DFT results

At the r2SCAN level, the recoil ejection of SiH2 from the surface of Si(111), with one H on each top Si atom, then modified (added H: 3.5 per nm²) (kick along the outward normal to the group SiH2 as a whole, which has 2 Si-Si bonds to the surface and whose Si lies 0.94 Å below the highest atom, 1.15 nm² cell at 0 K) (remark: this method missed its lab check on differences between elements' cohesive energies) shows a frozen-atom removal energy (to take neutral SiH2 far away with every atom frozen) of 4.97 eV.